First-principles data

| Formula | System | Method | Remark | Result |
|---|---|---|---|---|
| Mn on W's site beside a vacancy of S in free-standing monolayer 2H-WS2 | - | HSE06 | a hybrid suits the metal reservoir poorly; not checked against measurements | formation energy when neutral (from α-Mn, bcc W and α-S) 4.66 eV |
| adsorbate-free Ru(0001) | F atom (bonded to C; one of 3 alike) of intact adsorbed CF3COOH, surface coverage 0.99 nm⁻² | PBEsol ΔSCF on r2SCAN+rVV10 geometries | its lab check passed, but had no case like this | BE(F 1s) relative to the Fermi edge with single-line experimental calibration 687.00 eV |
| amorphous SiOCN (hydrogen content 11 at.%, cell composition Si$_{40}$O$_{40}$N$_{18}$C$_{10}$H$_{14}$) | reaction Si-C + H2O → Si-OH + H-C of one molecule with one Si-C bond, at one 1.88 Å bond picked as typical, with the attacked Si bonded to 2 O, 1 N and 1 C, and the leaving C to 4 Si at angles of 105°, 111° and 122° to the bond | transition-state theory on r2SCAN+rVV10 | not checked against measurements; the glass is a bond-switching model; may be several orders of magnitude too high; no tunnelling or back reaction | log10 of the reaction rate constant k in s⁻¹ at 25 °C, starting from the molecular precursor state beside the bond -20.0; log₁₀ of the pseudo-first-order rate constant per bond in s⁻¹, in equilibrium with gas at 1 bar and 25 °C -20.9 |
| fifth transition state in the aqueous cleavage of the Si-N bond of SiH(NH2)2-NHSiH3 (a cluster model of hydrogen-rich nitride or polysilazane) by HF | 3 further explicit waters, etchant at 1 mol/L, associative path; at this point: Si-N breaks and H transfer | B3LYP-D4/C-PCM | - | Si(central)–N(leaving) bond length 2.588 angstrom; magnitude of the imaginary wavenumber 119 cm⁻¹ |